Ni5Ga3Sn2 (space group Cmcm), r2SCAN structure, axes a < c < b | HSE06 + Boltzmann transport with a constant mean free path (remark: the same calculation in r2SCAN missed its lab check; so anisotropic that a polycrystal's value can lie far from the mean) | ordinary R_H (B ∥ a, B → 0, 295 K) 2.35 ×10⁻¹⁰ m³/C | initial slope dρ_H/dB of the ordinary Hall resistivity for B ∥ b at 295 K (negative if electron-like) 0.295 ×10⁻¹⁰ m³/C | low-field ordinary R_H (295 K, H ∥ c) 0.380 ×10⁻¹⁰ m³/C | 295 K ordinary Hall coeff. (low field, avg. over directions, − for electrons, + for holes) 1.01 ×10⁻¹⁰ m³/C
Rh (space group Fm-3m), diffusion of the Ga_Rh-V_Rh complex, path: the lowest for long-range travel | r²SCAN (remark: the same calculation in PBEsol missed its lab check) | ΔV_m (> 0 if the migration barrier rises under compression) 2.3 Å3 | rate of change of the diffusion barrier with equibiaxial tensile strain in the (111) plane, lowest value over orientations -80 meV/% | dE_m/dε for in-plane biaxial strain, (111) plane (ε > 0 in tension, max. over orientations) -37 meV/% | smallest signed change in migration barrier per unit tensile strain over all orientations, uniaxial stress along [100] -104 meV/% | (∂E_m/∂ε)_max over orientations, uniaxial stress along [100], tension positive 29 meV/%
a 2-atom Mo cluster on W(110), with half a layer of O in threefold hollows (2×1), lowest form found, including any reaction with the surface | r²SCAN+rVV10 (remark: it reacts with the surface, and a lower structure may well be missing) | minimum intra-cluster Mo-Mo bond length 2.66 Å | closest contact with a surface O atom 1.90 Å | Q_Bader of the cluster 1.69 e | Hirshfeld net spin population N↑ − N↓ of the cluster 0.0 μB | adhesion energy of the cluster to the support, without cluster relaxation energy (positive = attractive) 7.90 eV
amorphous InZnO_x (In/Zn = 1/3), O atom (bonded to 1 In and 3 Zn at 2.04 to 2.12 Å), sample 3, generated by quenching, no defect introduced | LAK on r²SCAN geometries (remark: such values missed their lab check; a learned potential made the glass) | ¹⁷O quadrupole coupling C_Q (eQV_zz/h) -2.15 MHz
Sc vacancy on Al/Sc-terminated C15 Al2Sc(110), most stable bulk-truncated termination | RPBE (remark: not checked against measurements; this ideal face wouldn't be stable in equilibrium) | effective formation energy E_f,eff at T = 300 °C, referenced to the stoichiometric bulk 0.41 eV
gaseous RhCl2Br, name: bromodichlororhodium | ωB97M-V without VV10//ωB97X-D3(BJ) (remark: a ground state's spin is unsure) | electric dipole moment 2.20 D
Al (space group Fm-3m), cleavage along a (111) plane doped with Hf at Al sites, Hf coverage 3.63 atoms nm⁻² or 1 per 4 primitive 1×1 cells, no net cell charge, cleavage through a 2.30 Å interlayer gap | PBEsol on rescaled r²SCAN geometries (remark: not checked against measurements) | ideal work of separation to form two relaxed surfaces 2.19 J m⁻²
amorphous InGaZnO4 of low density (5.53 g/cm³), O atom (bonded to 3 In; 3.72 Å from the defect) at interstitial H (charge -1; as a hydroxyl; nearest metals Zn at 2.4 Å, Zn at 2.4 Å, Ga at 2.5 Å, In at 2.9 Å and Ga at 2.9 Å) | r²SCAN (remark: such values missed their lab check; a learned potential made the glass; metals trap two of the electrons, and in HSE06 such forms are almost never as stable as charge +1; includes a lasting rearrangement of the glass) | ¹⁷O quadrupole coupling C_Q (eQV_zz/h) 3.24 MHz | quadrupolar asymmetry 0.35
the reaction Mo(CH2CHCH2)4(g) + NH3(g) → Mo(s) + 11/3 CH3CHCH2(g) + HCN(g) | RPBE//rev-vdW-DF2 (remark: this method missed its lab check, putting depositions too far uphill) | ΔE_elec of reaction -1.17 eV | reaction Gibbs energy at 200 °C with all gaseous species at partial pressures of 1 bar -4.06 eV | reaction Gibbs energy at 300 °C with all gaseous species at partial pressures of 1 bar -4.61 eV | reaction Gibbs energy at 400 °C with all gaseous species at partial pressures of 1 bar -5.16 eV
amorphous SiO2 with 4.1 OH per 100 Å² of surface, reaction O-H* + RuO4 → O-RuO3(OH)*, in-plane cell area 1.45 nm² | r²SCAN+rVV10 (remark: this method missed its lab check on barriers; one patch of a glass that a learned potential made; the slab has a lower form) | activation barrier relative to the adsorbed state 1.28 eV | transition-state energy referenced to the reactants at infinite separation 0.64 eV
the head-to-tail 90° domain wall on (101) in polar orthorhombic (Pca21) Hf0.75Zr0.25O2, a twin that exchanges a and c, by the operation (c,-b,a), cations ordered with one Zr in each 12-atom cell | r²SCAN+rVV10 (remark: not checked against measurements) | computed VBM–CBM gap (of a single domain, on the supercell's k-mesh) 4.66 eV | computed VBM–CBM gap (with the walls, on the supercell's k-mesh) 4.33 eV | valence band maximum referenced to the monodomain VBM 0.30 eV | ΔE_c relative to a single domain -0.04 eV | size of the potential step across the wall 0.23 eV
β-Si3N4(0001) surface bearing 6.0 OH and 6.0 NH per nm², with adsorbed SiCl4, coverage 0.67 × 10¹⁴ cm⁻², molecular state | RPA@PBEsol//r²SCAN+rVV10 (remark: not checked against measurements; the surface is metastable, as it has a lower form) | electronic adsorption energy ΔE_ads, exothermic negative -0.30 eV